1. AgSi2P3 (No. 44): r2SCANh+SOC calculated E_g 0.45 eV
2. molybdenum phosphide (No. 194): GGA-PBEsol softest optical mode frequency at q = 0 (negative if unstable) 122.5 cm^-1
3. RbNa2SbO4 (I-42m): r2SCAN+D3(BJ) formation energy from the elements -1.78 eV atom⁻¹
4. wurtzite silicon carbide: DSH calculated E_g 3.43 eV [expt.: band gap 3.3 eV (2H, 298 K, indirect, approximate)]
5. Ga2Rh4Ba2AsP (No. 38): r2SCAN-L volume per atom 21.2 Å3/atom
6. strontium nickel bromide SrNiBr6 (No. 166): LDA (remark: doubtful: it relaxed to a cell whose proportions differ from the given one's by over 8%; without LO-TO splitting) highest Γ-point phonon frequency 269 cm^-1
7. SiSn (P-6m2), at 2 GPa: r²SCAN unit-cell parameter a 4.190 Å, unit cell dimension c 6.928 Å, density 4.628 g cm⁻³, average nearest-neighbor distance 2.463 Å, shortest Sn nearest-neighbour distance 2.576 Å, longest Sn–X distance (X = first-shell neighbor) 2.806 Å
8. YZrAl6 intermetallic (No. 187): r²SCAN formation energy from the elements -0.45 eV atom⁻¹